compound  symmetry  case  method  V/N [Å³/atom]
FeCo7  Fm-3m  +2% biaxial strain in the (001) plane  LAK  12
cubic ZrPdAgTl  F-43m  -  DFT (PBEsol)  18
rhombohedral Pd6Cu  R-3  -  GFN1-xTB (tight binding)  15
orthorhombic SrYMg4Pt2  Amm2  -2% uniaxial strain along [100]  HSE06 hybrid DFT  23
orthorhombic Mn5Co  Amm2  -  r2SCAN+rVV10  10
monoclinic Zr2CoPdSi2  C2/m  -  HSE06 hybrid DFT  15
tetragonal WCo4Ti5  P4/mmm  -  SevenNet-0 (machine-learned potential)  14
TiCr2MnO8  Cm  -  SevenNet-l3i5 (machine-learned potential)  12